Calculated properties

compound  case  method  remark  mean static electronic polarizability [Å³]
gaseous RuMeF  name: fluoro(methyl)ruthenium  ωB97M-V without VV10//ωB97X-D3(BJ)  not checked against measurements  7.54
gaseous RuF3Cl  name: chlorotrifluororuthenium  ωB97M-V without VV10//ωB97X-D3(BJ)  not checked against measurements; a ground state's spin is unsure  8.50
gaseous TaF4(OSiMe3)  name: tetrafluoro(trimethylsiloxo)tantalum  ωB97M-V without VV10//ωB97X-D3(BJ)  not checked against measurements  15.4
gaseous Ge(allyl)2  name: bis(allyl)germanium  ωB97M-V without VV10//ωB97X-D3(BJ)  not checked against measurements  16.3
gaseous BiPh3  name: triphenylbismuth  ωB97M-V without VV10//ωB97X-D3(BJ)  not checked against measurements  38.5
gaseous SiMe2(OH)2  name: dihydroxydimethylsilane  ωB97M-V without VV10//ωB97X-D3(BJ)  not checked against measurements  8.72
gaseous Zr(OEt)2  name: diethoxozirconium  ωB97M-V without VV10//ωB97X-D3(BJ)  not checked against measurements; a ground state's spin is unsure; spin-contaminated  22.0
gaseous WF4Cl2  name: dichlorotetrafluorotungsten  ωB97M-V without VV10//ωB97X-D3(BJ)  not checked against measurements  11.8
gaseous RuF2(CO)  name: carbonyldifluororuthenium  ωB97M-V without VV10//ωB97X-D3(BJ)  not checked against measurements  7.13
gaseous Hf(GeH3)Cl3  name: trichloro(germyl)hafnium  ωB97M-V without VV10//ωB97X-D3(BJ)  not checked against measurements  17.6
gaseous PtBr4  name: platinum tetrabromide  ωB97M-V without VV10//ωB97X-D3(BJ)  not checked against measurements; a ground state's spin is unsure  40.0
gaseous MoBr2(CO)2  name: dibromodicarbonylmolybdenum  ωB97M-V without VV10//ωB97X-D3(BJ)  not checked against measurements  17.6
gaseous Ir(NMe2)  name: (dimethylamido)iridium  ωB97M-V without VV10//ωB97X-D3(BJ)  not checked against measurements  13.1
gaseous Ni(acac)2  name: bis(acetylacetonato)nickel  ωB97M-V without VV10//ωB97X-D3(BJ)  not checked against measurements; a ground state's spin is unsure; spin-contaminated  25.4
gaseous GeN  name: germanium mononitride  ωB97M-V without VV10//ωB97X-D3(BJ)  not checked against measurements  9.30
gaseous HfO  name: hafnium monoxide  ωB97M-V without VV10//ωB97X-D3(BJ)  not checked against measurements  12.0
gaseous GaMe2Cl  name: chlorodimethylgallium  ωB97M-V without VV10//ωB97X-D3(BJ)  not checked against measurements  10.2
gaseous CH3  name: methyl radical  ωB97M-V without VV10//ωB97X-D3(BJ)  not checked against measurements  2.44
gaseous BH(CO)  name: carbonylhydridoboron  ωB97M-V without VV10//ωB97X-D3(BJ)  not checked against measurements  4.88
gaseous SnH(OH)2  name: hydridodihydroxotin  ωB97M-V without VV10//ωB97X-D3(BJ)  not checked against measurements  7.72
gaseous SiH3(NEt2)  name: (diethylamino)silane  ωB97M-V without VV10//ωB97X-D3(BJ)  not checked against measurements  13.0
gaseous Zn(OAc)2  name: bis(acetato)zinc  ωB97M-V without VV10//ωB97X-D3(BJ)  not checked against measurements  12.0
gaseous Cu(PF3)  name: (trifluorophosphine)copper  ωB97M-V without VV10//ωB97X-D3(BJ)  not checked against measurements  11.5
gaseous Sn(NMe2)4  name: tetrakis(dimethylamido)tin (TDMASn)  ωB97M-V without VV10//ωB97X-D3(BJ)  not checked against measurements  25.7